DFT results

| Compound | System | Functional | Remark | Sensitivity of the defect formation energy to biaxial tensile strain in the (001) plane, charge state -1, electron chemical potential at the VBM [meV/%] | dE_f/dε (uniaxial stress ∥ [100], tensile ε > 0, q = -1, E_F = E_VBM) [meV/%] |
|---|---|---|---|---|---|
| m-zirconia | titanium–fluorine complex (Ti_Zr–F_O), in its lowest form at each charge | HSE06 | the supercell may bias an open shell's anisotropy; not checked against measurements | -61 | -48 |